First-principles data

host oxygen atom close to the SiO₂/Si(110) interface, 1.0 Å into the amorphous SiO2 from interface 2, total charge +1, reaction: H in a bond of the channel → H on the interface's O / r²SCAN + transition-state theory with a kT/h prefactor (remark: one path at one site in one model; not checked against measurements) / lg(k_f/s⁻¹), ZPE-corrected, at 125 °C -5.8 / lg(k_f/s⁻¹), ZPE-corrected, at 400 °C 2.1 / log10 of the backward rate constant in s⁻¹, including ZPE correction, at 125 °C -4.7 / log10 of the backward rate constant in s⁻¹, including ZPE correction, at 400 °C 2.7